Calculated properties

formula; symmetry; system; theory; remark; result
Ca3MgHg4As4; P1; -; hybrid DFT (HSE06); -; hole mass (harmonic mean over directions) 0.287 m_e
ZrS; P4/nmm; P substituting for S (P_{S}), on 1 of 16 sublattice sites; DFT (r2SCAN); -; substitution energy 0.4 eV
ZnBi2O6; P-31m; neutral Bi self-interstitial (Bi_{i}), pure-element reservoirs, 27-atom supercell; SOGGA; doubtful: it includes the strain energy of another functional's geometry; defect formation energy -3.5 eV
Mn4FeGe3; P-31m; -; hybrid DFT (HSE06); -; "density of states within about 0.4 eV of the Fermi level 0.292 states/eV per atom; spin polarisation near the Fermi level -21.43 %; largest spin moment on one atom 3.804 μB"
La2AgSi; P21/m; -; PET-MAD-S 1.6 (machine-learned potential); without LO-TO splitting; top optical phonon 200 cm-1
Sc3ZnGa3Ge2(10-10) slab; P-62m; film thickness 5.9 Å; DFT (r2SCAN); -; work function 3.4 eV
ordered Hf0.75Ti0.25Al2; R3m; Zr substituting for Hf (Zr_{Hf}) (next to 12 Al, 1 Hf and 3 Ti), on 1 of 12 sublattice sites; TM; -; density of states within about 0.4 eV of the Fermi level 0.409 states/eV per atom
BaCdBiF; P4/nmm; -; SevenNet-l3i5+D3(BJ) (machine-learned potential); doubtful: the cell is unstable against strain in DFT; "elastic constant C44 10.24 GPa; Poisson's ratio (Hill average) 0.394; longitudinal speed of sound in a polycrystal 3.029 km/s; transverse speed of sound in a polycrystal 1.268 km/s; elastic Debye temperature 142.6 K"